Computed values

tungsten ditelluride, isolated sheet / HSE06@PBE / calculated direct band gap 1.737 eV
Au1 Bi8 Pd1 in C222, no. 21, -2% biaxial strain in the (100) plane / PBEsol / density of states N(E) averaged over approximately E_F ± 0.2 eV 0.577 states/eV per atom / energy difference ΔE with respect to the unstrained lattice 5.674 meV atom⁻¹ / mean biaxial stress (tension positive) -1.678 GPa
ordered Sn₀.₅Ge₀.₅ in P6₃mc, no. 186 / r2SCAN / average volume per atom 28.7 Å3/atom
t-hafnium oxide, -1% uniaxial strain along [001] / HSE06@PBE / calculated E_g 6.45 eV [measured: unstrained HfO2 (phase not stated): band gap 5.6 eV]
In2Ga2PSb3 in Amm2 / HSE03 (remark: doubtful: the step to a band edge, which was taken from another method's bands, may not hold here) / calculated E_g 0.00 eV
Ga1 Ge1 La1 in I4₁md, no. 109 / SevenNet-l3i5 (machine-learned potential) (remark: without LO-TO splitting) / highest phonon wavenumber at q = 0 (without LO–TO splitting) 230 cm-1
Cd1 S1 Se1 Zn1 in P3m1, no. 156 / PBEsol (remark: without LO-TO splitting) / highest phonon wavenumber at q = 0 (without LO–TO splitting) 298 cm-1
half-Heusler TiCoAs, +4.5% shear strain between [001] and [110] / PBEsol / energy difference ΔE with respect to the unstrained lattice 9.010 meV atom⁻¹ / σ_shear 4.519 GPa
Ge1 Si5 in I4̄m2, no. 119, at 2 GPa / PET-OMAD-S (machine-learned potential) (remark: without LO-TO splitting) / highest phonon wavenumber at q = 0 (without LO–TO splitting) 505 cm-1
Bi2 Sc3 W3 in Amm2, no. 38, at 2 GPa / PBE / mass per unit volume 11.03 g/cm3 / nearest-neighbor distance averaged over all atoms 2.740 Å / avg. 1NN shell distance (W site) 2.965 Å
Li1 O13 V8 in P1, no. 1 / PBE+U / heat of formation -2.46 eV/atom
Si3Ge in P-4m2 / PBE / Debye characteristic temperature from elastic data 523.1 K